Simulation summary

monoclinic Ti$_2$ZrPb$_3$O$_9$ [#8] was studied in GGA-PBEsol, where its smallest first-neighbour distance of zirconium equals 1.969 Å and its longest center-to-vertex distance in the Zr coordination polyhedron equals 2.295 Å.

LaBi2 [Cmce] was studied in GGA-PBEsol (remark: without LO-TO splitting), where its maximum zone-center phonon frequency (no LO-TO splitting) equals 131 cm⁻¹.

Within GLLB-SC, K3Au3Sb2 [R-3m] is found to have a theoretical minimum direct energy gap of 2.347 eV.

BaLa2TiO6 [R32] was studied in PET-MAD-S 1.6+D3(BJ) (machine-learned potential), where its average volume per atom equals 17.6 Å^3/atom.

bulk Janus 3R-MoSSe (-1% biaxial strain in the (0001) plane) was studied in GFN1-xTB (tight binding) (remark: doubtful: it relaxed to a cell whose proportions differ from the given one's by over 8%), where its ΔE vs. the undeformed cell equals 1.974 meV atom⁻¹ and its ⟨σ$_∥$⟩ (tension positive) equals -1.738 GPa.

orthorhombic Ga$_2$InSb$_2$As [#44] was studied in RPBE, where its average volume per atom equals 31.4 Å^3/atom.

Within TPSS, rhombohedral NbBiLi$_2$O$_6$ [#148] is found to have a theoretical bandgap energy of 1.60 eV.

rhombohedral MoWTiC$_2$ [#160] was studied in PET-OMat-S (machine-learned potential), where its bulk modulus K equals 232 GPa.

Within PET-OMAD-S (machine-learned potential), monoclinic Ge$_4$ScBi$_3$Te$_{10}$ [#6] (+0.75% biaxial strain in the (001) plane) is found to have an average volume per atom of 30.9 Å^3/atom.

Within PET-OMAD-S (machine-learned potential), monoclinic Al$_2$In$_3$As$_4$Sb [#8] is found to have a Debye temperature (elastic) of 256.9 K.

Within rev-vdW-DF2, Sn4S3Se5 [Cm] (-4.5% biaxial strain in the (010) plane) is found to have an average volume per atom of 23.5 Å^3/atom.

Within MACE-MPA-0 (machine-learned potential), cubic AlPtMo$_6$ [#200] is found to have a bulk modulus K of 266 GPa.